Simulation summary

ωB97M-V/SMD//B3LYP-D4 with no outer waters run on aqueous [Ta(C5H7O2)(OH)4], octahedral, singlet, ligand bound by 2 carbonyl O; ligand, in any protonation state: acetylacetonate finished: intrinsic atomic orbital charge on Ta = 1.98 e, intrinsic atomic orbital charge on the acetylacetonate ligand = -0.37 e, mean intrinsic atomic orbital charge per hydroxide ligand = -0.40 e, intrinsic atomic orbital charge on the most positive H = 0.418 e